Simulation summary

MnBeSiO4 in Pc; PBE; total magnetic moment per atom 0.00 μB/atom
TiFeF8 in P-1; r²SCAN+U+rVV10; total magnetic moment per atom 0.00 μB/atom
Ga3Ti in Pm-3m; r2SCAN; total magnetic moment per atom 0.00 μB/atom
Lu2TiO5 in Pnma; r2SCAN; total magnetic moment per atom 0.00 μB/atom
PdAg2Br6 in P-31c; r²SCAN+rVV10; total magnetic moment per atom 0.00 μB/atom
FeBaO4 in Pnma; r²SCAN+U; total magnetic moment per atom 0.00 μB/atom
Al4VSc in F-43m; r2SCAN; total magnetic moment per atom 0.17 μB/atom
CoLa4LiO8 in Cmmm; PBE; total magnetic moment per atom 0.00 μB/atom
Sn2AgSc in P4/mmm; r2SCAN; total magnetic moment per atom 0.00 μB/atom
LiMg2AlTe4 in Pc; HSEsol; total magnetic moment per atom 0.00 μB/atom
PdLi2Ge in F-43m; r2SCAN; total magnetic moment per atom 0.00 μB/atom
FeThRuO6 in P21/m; r²SCAN+U; total magnetic moment per atom 0.00 μB/atom